With PBEsol, we obtain for diffusion of the pair of substitutional Mn and a vacancy on Ti sites along the (131) twin boundary in C54 TiSi2 (with a the shortest axis and c the longest) (remark: not checked against measurements) a segregation energy of the defect from the TiSi$_2$ lattice interior (negative = trapped at the boundary) of -1.23 eV.